DFT results

formula & symmetry & case & theory & remark & result \\
\hline
tetragonal V$_2$CN & P4/mmm & -2.4% biaxial strain in the (110) plane, other dimensions held & PBE+D2 & - & mean density of states in a window of roughly ±0.2 eV centred on E$_F$ 0.611 states/eV per atom; ⟨v$_F$⟩ 4.828 10⁵ m/s; total energy per atom referenced to zero strain 26.77 meV/atom; half-trace of the in-plane stress tensor (compression negative) -21.74 GPa \\
tetragonal Tl$_2$PBr & P4/mmm & - & PBEsol & - & mean density of states in a window of roughly ±0.2 eV centred on E$_F$ 0.420 states/eV per atom; ⟨v$_F$⟩ 6.405 10⁵ m/s \\
PdAu2Ag2Sb & P-4m2 & +4.5% shear strain between [110] and [001] & LDA & - & mean density of states in a window of roughly ±0.2 eV centred on E$_F$ 0.418 states/eV per atom; total energy per atom referenced to zero strain 2.947 meV/atom; σ$_{shear}$ 1.131 GPa \\
rhombohedral Ag$_2$Bi$_2$PNCl$_2$ & R3m & at 1.5 GPa & rVV10 & - & mean density of states in a window of roughly ±0.2 eV centred on E$_F$ 0.392 states/eV per atom \\
monoclinic NbSnS$_2$Se$_2$ & Cm & - & LDA & - & mean density of states in a window of roughly ±0.2 eV centred on E$_F$ 0.361 states/eV per atom \\
Sr2HfRuO6 & C2/m & - & r²SCAN & - & mean density of states in a window of roughly ±0.2 eV centred on E$_F$ 0.278 states/eV per atom; spin polarization near the Fermi level -100 %; max. atomic spin moment m$_s$ 1.451 μB \\
monoclinic Sn$_2$Si$_3$C$_4$Ge & Cm & - & r²SCAN+rVV10 & doubtful: the k-mesh, or the interpolation on it, may be too coarse & mean density of states in a window of roughly ±0.2 eV centred on E$_F$ 0.098 states/eV per atom \\
SbVTe$_4$ & - & ultrathin sheet, +3% uniaxial strain in its plane, at right angles to a shortest lattice vector, other dimensions held & PBE & - & mean density of states in a window of roughly ±0.2 eV centred on E$_F$ 0.505 states/eV per atom; spin polarization near the Fermi level 29.21 %; max. atomic spin moment m$_s$ 1.300 μB; uniaxial stress as force per unit width (positive for tension) 1.487 N/m \\
AuBr & Fm-3m & - & revPBE+D3(BJ) & - & mean density of states in a window of roughly ±0.2 eV centred on E$_F$ 0.404 states/eV per atom; ⟨v$_F$⟩ 4.694 10⁵ m/s \\
WVS2Se2 & P3m1 & -1.2% (0001) biaxial strain & LDA & - & mean density of states in a window of roughly ±0.2 eV centred on E$_F$ 0.564 states/eV per atom; max. atomic spin moment m$_s$ 0.004 μB \\
monoclinic Ru$_2$PdNiSi$_4$ & Pm & - & PBEsol & - & mean density of states in a window of roughly ±0.2 eV centred on E$_F$ 0.329 states/eV per atom \\
Nb3Bi & Pm-3n & - & PBEsol & doubtful & mean density of states in a window of roughly ±0.2 eV centred on E$_F$ 0.420 states/eV per atom \\
hexagonal Tl & P6$_3$/mmc & +1% biaxial strain in the (0001) plane, other dimensions held & PBEsol & - & mean density of states in a window of roughly ±0.2 eV centred on E$_F$ 0.419 states/eV per atom; ⟨v$_F$⟩ 11.27 10⁵ m/s; total energy per atom referenced to zero strain 1.266 meV/atom; half-trace of the in-plane stress tensor (compression negative) 0.710 GPa \\
trigonal Si$_3$CGe$_2$ & P3m1 & -1% biaxial strain in the (10-10) plane & PBEsol & - & mean density of states in a window of roughly ±0.2 eV centred on E$_F$ 0.144 states/eV per atom; total energy per atom referenced to zero strain 2.250 meV/atom; half-trace of the in-plane stress tensor (compression negative) -2.070 GPa \\
orthorhombic MoPt & Pmma & - & PBEsol & - & mean density of states in a window of roughly ±0.2 eV centred on E$_F$ 0.711 states/eV per atom; ⟨v$_F$⟩ 3.778 10⁵ m/s; ħω_p (directional average) 5.103 eV; bulk resistivity × MFP, directional mean 9.113 10⁻¹⁶ Ω m² \\
TaTiPd2Si4 & Pm & - & r²SCAN & - & mean density of states in a window of roughly ±0.2 eV centred on E$_F$ 0.318 states/eV per atom \\